Simulation summary

With hybrid DFT (HSE06), we obtain for a Ca–C defect pair (CaAl–CAl) in sapphire (aluminum(III) oxide) (lowest-energy structure taken separately for each charge) (remark: the supercell may bias an open shell's anisotropy; not checked against measurements) a Fermi level above EV at which the stable charge state changes between -1 and -2, for a hydrostatic volume change of -1.5% of 5.448 eV, a Fermi level above EV at which the stable charge state changes between -1 and -2, for a hydrostatic volume change of +1.5% of 5.333 eV, a CTL (-1/-2) referenced to the valence band edge, +2% in-plane biaxial strain on (001) of 5.086 eV, a thermodynamic transition level (-1/-2) relative to the valence band maximum, uniaxial stress along [100] giving -1% strain, energetically preferred orientation of 5.366 eV and a thermodynamic transition level (-1/-2) relative to the valence band maximum, uniaxial stress along [100] giving +1% strain, energetically preferred orientation of 5.317 eV.